Simulation summary

* BiS<sub>4</sub>SbSeSn<sub>2</sub> [Cm, no. 8]: HSE06 (remark: doubtful: it includes the strain energy of another functional's geometry) energy of mixing from Sn2BiSbSe5 and Sn2BiSbS5 in the Cm structure -6.093 meV/atom
* Ir<sub>2</sub>PdSc<sub>4</sub>Zn [R-3m, no. 166], neutral Pd-on-Zn antisite defect, relative to the pure elements, supercell of 32 atoms: HSE06 (remark: doubtful: it includes the strain energy of another functional's geometry) formation energy -1.29 eV
* GaAl2N3 [C2/m], P substituting for N (site 1 of 4), 1 in 18: r2SCAN substitution energy 5.42 eV
* tetragonal copper cadmium germanium selenide, Sn at the Ge position, on 1 of 8 sublattice sites: r2SCAN lattice constant a 5.782 Å, lattice constant c 11.14 Å, mean distance from the doped site to its 4 nearest neighbours 2.563 Å, change in volume per atom 0.805 %